DFT results

According to hybrid DFT (HSE06), CoB4O7 (space group Cmcm) (spins alternating (001) planes) has a theoretical band gap of 5.09 eV. At the SCAN level, MnRu3Al2 (space group P4/mmm) (on the lattice of MnCo3Al2) shows a magnetic moment of 0.36 μB per atom. According to hybrid DFT (HSE06), Hg3SnSe3Te (space group Amm2) has a density of states within about 0.2 eV of the Fermi level of 0.203 states/eV per atom. At the hybrid DFT (HSE06) level, Y2TiIrSi2 (space group P-4m2) (on the lattice of Y2TiCoSi2) shows a theoretical band gap of 0.00 eV. According to SevenNet-0 (machine-learned potential), Pt4Co4Ga (space group I4/mmm) has a formation energy of -0.14 eV per atom. At the BEEF-vdW level, C12H4I4Se2S4 (space group P-1) (at 6 GPa) shows a volume of 15.1 Å³ per atom. At the DFT (r2SCAN) level, MgCu2SiSe4 (space group Pmn2_1) (+4.5% biaxial strain in the (010) plane, other dimensions held) shows an electron effective mass of 0.14 electron masses. At the PBEsol+DMFT level, Ti3SiC4 (space group P-6m2) (on the lattice of Ge3SiC4) shows a largest lasting moment of a d shell in the paramagnet of 0.053 μB and a largest instantaneous moment of a d shell of 1.523 μB. At the DFT-LDA level, Co3Ag4Cu (space group P2/m) (remark: doubtful: it includes the strain energy of another functional's geometry) shows a formation energy of 0.44 eV per atom. According to optB88-vdW, rock-salt germanium carbide (space group Fm-3m) (remark: doubtful: it includes the strain energy of another functional's geometry) has an energy relative to the R3m structure of 856.8 meV/atom. According to DFT-LDA, ZrPdCuIn (space group F-43m) has a formation energy of -0.55 eV per atom. At the DFT (PBEsol) level, Mg5TeSe4 (space group Immm) (+2% biaxial strain in the (100) plane) shows a volume of 22.0 Å³ per atom.